r2SCAN ΔSCF on r2SCAN+rVV10 geometries gives a surface Ga atom (bonded to 5 O; 4.4 Å below the adsorbate-free surface's top heavy atom) beside intact adsorbed BCl3 on amorphous InGaZnO4 with 6.9 OH per nm² (coverage 0.86 per nm²) (remark: its lab check passed, but had no case like this; one small patch, and a learned potential made the glass; the surface is metastable, as it has a lower form; a bond of the surface opens) a core-level Ga 2p3/2 binding-energy shift (relative to the substrate's own line) of 0.21 eV, an initial-state part of the Ga 2p3/2 shift (relative to the substrate's own line) of 0.07 eV and a final-state (screening) part of the Ga 2p3/2 shift (relative to the substrate's own line) of 0.14 eV.